- ordered Mg0.25Hg0.75S (P-4m2, tetragonal): HLE17 average electron effective mass 0.15 m_e
- YAgSe2 (P-42_1m, tetragonal): PBEsol average electron effective mass 0.32 m_e
- CsRb2AsF6 (R3): mBEEF average electron effective mass 1.61 m_e
- MgTiF6 (Fm-3m): r2SCAN (remark: doubtful) average electron effective mass 6.21 m_e
- BiGaWO6 (P312): r2SCAN average electron effective mass 0.73 m_e
- InAlTe2 (Cm): r2SCAN+rVV10 average electron effective mass 0.31 m_e
- RbInO2 (R3m, rhombohedral): mBJ average electron effective mass 0.40 m_e
- Y2GeMoO8 (I-4, tetragonal): PBEsol average electron effective mass 2.61 m_e
- aluminum orthoarsenate (I4_1md, tetragonal): TASK average electron effective mass 0.37 m_e
- SnZrGe2O7 (C2, monoclinic): r2SCAN (remark: doubtful) average electron effective mass 1.19 m_e
- InGaAl2Sb4 (Cm, monoclinic): LDA (remark: doubtful: the gap is so narrow that the bands may be inverted) average electron effective mass 0.03 m_e
- barium indium oxide (P4/mmm, tetragonal): SCAN+rVV10 average electron effective mass 0.21 m_e